DFT results

Crystal	Symmetry	Method	Result
Au2 In1 Sc3	P3̄m1, no. 164	r²SCAN	DOS at the Fermi level (SOC included) 0.55 per eV per atom
Ra2GdAg5S6	C2/m	r²SCAN	hole mass along the b-axis 0.51 m_e; hole band mass in a direction inclined at 19° to [001] 1.6 m_e; hole effective mass at 19° from the normal to the bc plane 2.4 m_e